Computed values

With r2SCAN+rVV10, we obtain for FeMoO4Cl (space group P4/nmm) (remark: not the ground state) a highest spin moment of any atom of 4.055 μ_B.

With LAK, we obtain for a neutral Sb vacancy (site 3 of 3) in Ga6AlSb7 (space group R3) (28-atom cell) a highest spin moment of any atom of 0.119 μ_B.

Calculations on A-site-ordered perovskite LuFe4Cu3O12 with HSE06 (remark: doubtful) yield a highest spin moment of any atom of 3.828 μ_B.

With HSE06, we obtain for monoclinic strontium silver chromium telluride SrAgCrTe3(010) surface (space group P21/m) (4.2 Å film) a highest spin moment of any atom of 3.591 μ_B.

Calculations on a W-for-In substitution (W_In) in hexagonal yttrium indate (space group P63cm) (1 in 6) with HSE06 (remark: doubtful) yield a highest spin moment of any atom of 0.469 μ_B.

Calculations on SrV4O10 (space group P-1) with SCAN+rVV10 yield a highest spin moment of any atom of 0.813 μ_B.

Calculations on a (010) film of Y2NiGe (about 8 Å thick (on the ordered crystal's own axes), with Fe for the outermost Ni) with HSE06 yield a highest spin moment of any atom of 2.790 μ_B.

With r2SCAN, we obtain for monoclinic magnesium rhenium carbide Mg15ReC24 (space group Cm) a highest spin moment of any atom of 0.365 μ_B.

With HSE06, we obtain for Rb2OsF6 (space group P-3m1) a highest spin moment of any atom of 1.687 μ_B.

Calculations on ilmenite-type sodium manganese trichloride with HSE06 yield a highest spin moment of any atom of 4.590 μ_B.

Calculations on tetragonal lithium uranium nitride LiUN2(001) surface (space group I41/amd) (16.5 Å film) with r2SCAN yield a highest spin moment of any atom of 1.095 μ_B.

Calculations on GdCrO3 (space group Pnma) with HSE06 (remark: not the ground state) yield a highest spin moment of any atom of 6.933 μ_B.

Calculations on perovskite potassium trifluoronickelate with PBEsol yield a highest spin moment of any atom of 1.500 μ_B. Measurements on it find an ordered moment of 2.2 μB (cubic, for Ni, 4.2 K).

Calculations on orthorhombic MnFe3Co intermetallic (space group Imm2) with HSE06 (remark: doubtful: the result may owe much to the strain of another method's geometry) yield a highest spin moment of any atom of 3.522 μ_B.

Calculations on the (110) surface of NdN (space group Fm-3m) (3.5 Å film) with HSEsol yield a highest spin moment of any atom of 2.847 μ_B.

With rMS-RPBEl, we obtain for a two-dimensional (2D) nanosheet of monoclinic Mn2GeBr6 (space group C2/m) (2 layers) a highest spin moment of any atom of 4.520 μ_B.